formula & symmetry & case & functional & remark & result \\
\hline
α-LiUO2(AsO4) & P-1 & - & DFT-HSE06 & - & computed lowest direct bandgap 4.56 eV; computed band gap including spin-orbit coupling 4.26 eV \\
rhombohedral In₂WN₄ (213̄1) surface & R3̄, rhombohedral & - & DFT-r2SCAN & - & E_surf 1.27 J m⁻² \\
tetragonal Fe₅SiSb₂ & I4/mcm, tetragonal & - & DFT-r2SCAN & - & ΔHf 0.19 eV atom⁻¹ \\
orthorhombic Zr₃BN & Cmcm, orthorhombic & - & DFT-r2SCAN & - & B0 175 GPa \\
trigonal MgBe₁₂C₅N₂ & P3̄m1, trigonal & - & r2SCAN+rVV10 & - & shear elastic modulus 220 GPa; Young's modulus of elasticity 485 GPa \\
monoclinic LaGdBi₃₀O₁₆Se₃₂ & Pm, monoclinic & - & r2SCAN+rVV10 & - & mean atomic volume 23.9 Å3/atom \\
MoSb2S & P-1 & - & DFT-r2SCAN & - & ΔHf -0.40 eV atom⁻¹ \\
monoclinic Li₄MgN₂ & C2/m, monoclinic & - & DFT-r2SCAN & - & mean atomic volume 10.6 Å3/atom \\
orthorhombic Cd₃TeS₂ & Fdd2, orthorhombic & - & G0W0@r2SCAN (with r2SCAN's spin-orbit coupling added) & - & computed lowest direct energy gap at the G0W0 level including spin–orbit interaction 1.82 eV; lowest direct bandgap relative to the fundamental bandgap (one-shot GW with spin-orbit interaction) 0.00 eV \\
tetragonal Mn₇Pd₉ (111) surface & I4/mmm, tetragonal & - & DFT-r2SCAN & on (111), S next to Mn, H to Mn and Pd & energy of dissociatively adsorbed H₂S with adjacent fragments, using the r²SCAN functional -1.62 eV \\
Ta3Ru2P2 & I4/mmm & no spin & DFT-r2SCAN & - & ρ 12.59 g cm⁻³; cohesive energy of the solid 6.66 eV atom⁻¹; total density of states (TDOS) at EF 0.739 per eV per atom \\
trigonal TaMoSi₂N₅ & P3m1, trigonal & - & DFT-r2SCAN & - & mean atomic volume 10.7 Å3/atom \\
orthorhombic Nb₃IrB₄ & Pmmm, orthorhombic & - & DFT-r2SCAN & - & ΔHf -0.74 eV atom⁻¹ \\
La2SbF3 & P-3m1 & - & r2SCAN+rVV10 & - & shear elastic modulus 32 GPa; Young's modulus of elasticity 87 GPa \\
hexagonal TiVMoN₃ (112̄1) surface & P6̄, hexagonal & - & DFT-r2SCAN & - & E_surf 2.43 J m⁻² \\
triclinic K₂BiTeS & P1̄, triclinic & - & DD-r2SCANH with spin-orbit coupling & - & computed E_gap 2.29 eV \\
monoclinic B₉C₂N₉ & Cm, monoclinic & - & r2SCAN+rVV10 & - & ρ 2.33 g cm⁻³; energy relative to competing phases 35 meV atom⁻¹; cohesive energy of the solid 7.00 eV atom⁻¹ \\
MoBTe3 & P-3m1 & start: r²SCAN & G0W0@r2SCAN & - & lowest direct QP gap from one-shot GW starting from r2SCAN 1.30 eV; energy difference between the lowest direct and fundamental quasiparticle gaps (G₀W₀, r²SCAN starting point) 0.08 eV \\
CuHgZn2InS5 & P1 & - & DFT-r2SCAN & - & mean atomic volume 21.3 Å3/atom \\
rhombohedral CuHf₃N₃Se₂ & R3̄m, rhombohedral & - & DFT-r2SCAN & - & ρ 9.83 g cm⁻³; energy relative to competing phases 43 meV atom⁻¹; cohesive energy of the solid 6.27 eV atom⁻¹ \\
tetragonal Hf₃Ru₄Si & P4/mmm, tetragonal & - & DFT-r2SCAN & - & magnetization M 0.00 μB per atom \\
LiTi2Ta6Nb10C15S6 & P-31m & - & DFT-r2SCAN & - & ΔHf -0.88 eV atom⁻¹ \\
Sc8B8N3Cl & P3m1 & - & DFT-r2SCAN & the magnetic order is undecided & magnetization M 0.02 μB per atom \\
hexagonal Mg₂RhSn & P6₃/mmc, hexagonal & - & DFT-r2SCAN & - & shear elastic modulus 44 GPa; Young's modulus of elasticity 112 GPa \\